| compound | system | functional | remark | result |
|---|---|---|---|---|
| gas-phase reaction Hf(CH3O)(MeCp)2(CH3) + SiH(NH2)3 → HfH(CH3O)(MeCp)(CH3) + Si(NH2)3(cyclo[C(CH3)CHCHCHCH]) | second reactant: a molecular model of a hydride on nitride; surface modeled: silicon nitride | transition-state theory with Eckart tunneling on ωB97M-V//ωB97X-D3(BJ) | not checked against measurements; another of the model's groups binds in the highest saddle, which may lie too low | log10 of the per-collision reaction probability at 100 °C in the high-pressure limit -30.5; log10 of the per-collision reaction probability at 200 °C in the high-pressure limit -25.7; log10 of the per-collision reaction probability at 300 °C in the high-pressure limit -22.5; log10 of the per-collision reaction probability at 400 °C in the high-pressure limit -20.3 |
| bilayer of H-MoSTe (Te-Mo-S from the bottom) on MoSe2 sliding from AbA BcB to AbA CaC stacking | stacking sequence read from the bottom up, capital letters denote anions, lattice-matched by strain | LDA | not checked against measurements; the LDA lacks long-range dispersion | layer-layer binding energy in the AbA CaC registry 13.54 meV/Å^2 |